First-principles data

Q: What does r²SCAN give for AgCoSe4 [P2/m]?
A: The states at the Fermi level is 0.20 per eV per atom.

Q: What does r²SCAN give for InZrHf2 [I4/mmm, #139]?
A: The states at the Fermi level is 0.87 per eV per atom.

Task: estimate the r2SCAN+U+rVV10 result for Cu2MoBr6 [C2/m].
Answer: states at the Fermi level 0.62 per eV per atom

Q: What does r²SCAN give for CoV6Si [Pm-3, #200]?
A: The states at the Fermi level is 1.28 per eV per atom.

Q: What does r²SCAN give for La2ScMg3 [P4/mmm]?
A: The states at the Fermi level is 0.89 per eV per atom.

Task: estimate the r²SCAN result for TaVIr2 [P4/mmm].
Answer: states at the Fermi level 0.49 per eV per atom

Task: estimate the r²SCAN result for CaPd4In2Al [R-3m].
Answer: states at the Fermi level 0.32 per eV per atom

Q: What does r²SCAN give for Pd3Y4Si [Pmm2, #25]?
A: The states at the Fermi level is 0.66 per eV per atom.